{"formula": "Ta(cyclo[CCHCHCHCH])Cp adsorbed on N-terminated ε-TaN(10-11)", "xc": "optB88-vdW//rev-vdW-DF2", "remark": "the same calculation in rev-vdW-DF2 missed its lab check; an adsorbate's ring lies on the surface, and has nearly left its metal", "formation energy (reference species: Ta(s), CH4(g), H2(g)) [eV]": 7.51}
{"formula": "CH3O adsorbed on Rh(211) precovered with 1.7 (MeCp) per nm²", "case": "1.78 nm² cell", "xc": "r2SCAN+rVV10//rev-vdW-DF2", "remark": "the same calculation in rev-vdW-DF2 missed its lab check on clean surfaces; the layer has a lower arrangement that the search missed; the slab's lower magnetic state isn't used", "reaction energy to form it from the gases CH4, H2O and H2 [eV]": 0.47}